Calculated properties

CH3CH2CH3* on Al/Cu-terminated η2-CuAl(001), Miller indices in the b < c < a setting
functional: RPBE//rev-vdW-DF2
remark: the same calculation in rev-vdW-DF2 missed its lab check
adsorption energy (negative if bound): 0.15 eV
formation energy (against CH4(g) and H2(g)): 1.75 eV

O2 adsorbed on Ir(211) precovered with 1.6 (MeCp) per nm², 1.82 nm² cell
functional: r2SCAN+rVV10//rev-vdW-DF2
remark: the same calculation in rev-vdW-DF2 missed its lab check on clean surfaces; an adsorbed state may be short-lived
adsorption energy (negative if bound): -2.61 eV

HBr adsorption on the bare tetragonal-phase SrTiO3(001) slab, SrO termination, non-dissociative adsorption, θ = 0.83 nm⁻²
functional: rev-vdW-DF2//r2SCAN+rVV10
remark: not checked against measurements; the real surface's reconstruction is left out; at best metastable, as a reacted form is lower in r2SCAN+rVV10
adsorption energy (negative if bound): -0.40 eV

NbBr5 adsorbed on a silicon-terminated NbSi2(10-12) slab precovered with 9.8 hydrogen atoms per nm², surface cell area 1.53 nm²
functional: optB88-vdW//rev-vdW-DF2
remark: the same calculation in rev-vdW-DF2 missed its lab check on clean surfaces; the surface itself rearranges; the layer rearranges into a higher form than its reference, and a lower one may exist; it may split as it lands
adsorption energy (negative if bound): -1.38 eV

Rh(hfac)(CO)2 adsorbed on Rh(111) precovered with 10.2 Si per nm², 1.57 nm² cell, hfac: hexafluoroacetylacetonate
functional: rev-vdW-DF2
remark: this method missed its lab check on clean surfaces; the surface itself rearranges
adsorption energy (negative if bound): -2.98 eV

PF3 adsorption on the Ru/Si-terminated CsCl-type RuSi(110) surface bearing 6.2 P per nm², surface cell area 0.97 nm²
functional: r2SCAN+rVV10//rev-vdW-DF2
remark: the same calculation in rev-vdW-DF2 missed its lab check on clean surfaces
adsorption energy (negative if bound): -1.04 eV
change in adsorption energy from the clean surface (positive if weaker): 0.84 eV

CpH adsorbed on Al/Cu-terminated θ-CuAl2(101)
functional: r2SCAN+rVV10//rev-vdW-DF2
remark: the same calculation in rev-vdW-DF2 missed its lab check
adsorption energy (negative if bound): -0.94 eV
formation energy (against CH4(g) and H2(g)): 5.83 eV

SiHCl3 on Ni/Si-terminated NiSi(111) in the presence of preadsorbed PF3 (2.6 × 10¹⁴ cm⁻²), surface cell area 1.16 nm²
functional: RPBE//rev-vdW-DF2
remark: the same calculation in rev-vdW-DF2 missed its lab check on clean surfaces
adsorption energy (negative if bound): 0.27 eV
change in adsorption energy from the clean surface (positive if weaker): 0.06 eV

Si(CH3)3(OH) on W(110)
functional: r2SCAN+rVV10//rev-vdW-DF2
remark: the same calculation in rev-vdW-DF2 missed its lab check
adsorption energy (negative if bound): -1.23 eV
formation energy (against CH4(g), SiH4(g), H2O(g) and H2(g)): -1.40 eV

Al(CH3)2Cl adsorbed on Al-terminated γ-TiAl(110) precovered with 6.6 I per nm², surface cell area 1.37 nm²
functional: rev-vdW-DF2
remark: this method missed its lab check on clean surfaces; the surface itself rearranges; the layer rearranges into a higher form than its reference, and a lower one may exist; an adsorbed state may be short-lived; may include a further rebuilding of the surface
adsorption energy (negative if bound): -0.87 eV

Si2H6 on silicon-terminated tetragonal MoSi2(112) with a pre-existing PF3 coverage of 4.0 per nm², surface cell area 1.24 nm²
functional: r2SCAN+rVV10//rev-vdW-DF2
remark: the same calculation in rev-vdW-DF2 missed its lab check on clean surfaces; the surface itself rearranges; the layer rearranges into a lower form than its reference; an adsorbed state may be short-lived; the layer has a lower arrangement that the search missed; the search may have missed a lower arrangement of the layer
adsorption energy (negative if bound): -0.53 eV
change in adsorption energy from the clean surface (positive if weaker): -0.15 eV

Al(C2H5)3 on Al/Ni-terminated NiAl(110) with preadsorbed acac (1.2 nm⁻²), 1.64 nm² cell, acac: acetylacetonate
functional: RPBE//rev-vdW-DF2
remark: the same calculation in rev-vdW-DF2 missed its lab check on clean surfaces
adsorption energy (negative if bound): 0.54 eV

ZnEt2 adsorbed on fluorinated monoclinic ZrO2(001), with 7.5 bridging F per nm², non-dissociative adsorption, θ = 0.93 nm⁻²
functional: RPBE-D3//r2SCAN+rVV10
remark: not checked against measurements
adsorption energy (negative if bound): -0.72 eV

SiH4 adsorbed on Si-terminated C54-TiSi2(111) precovered with 3.9 (Cp) per nm², 1.82 nm² cell
functional: r2SCAN+rVV10//rev-vdW-DF2
remark: the same calculation in rev-vdW-DF2 missed its lab check on clean surfaces; the layer has a lower arrangement that the search missed
adsorption energy (negative if bound): -0.26 eV

CH3 adsorbed on Al-terminated RuAl(100) precovered with 3.1 cyclopentadienyl (Cp) per nm², surface cell area 1.61 nm²
functional: rev-vdW-DF2
remark: this method missed its lab check on clean surfaces
adsorption energy (negative if bound): -2.01 eV

atomic I on Al3Ta(110), Al termination, precovered by 6.5 I per nm², surface cell area 1.4 nm²
functional: optB88-vdW//rev-vdW-DF2
remark: the same calculation in rev-vdW-DF2 missed its lab check on clean surfaces; the layer rearranges into a higher form than its reference, and a lower one may exist; an adsorbed state may be short-lived; the layer has a lower arrangement that the search missed
adsorption energy (negative if bound): -1.45 eV
change in adsorption energy from the clean surface (positive if weaker): 1.46 eV